Computed values

- famatinite Cu3SbS4, sheared by +1.5% between the [110] and [001] axes: r2SCAN density of states within about 0.2 eV of the Fermi level 0.143 states/eV per atom, energy relative to the unstrained cell 0.575 meV/atom, shear stress 0.626 GPa
- HfTaC2 (space group P4/mmm): PBE density of states within about 0.4 eV of the Fermi level 0.261 states/eV per atom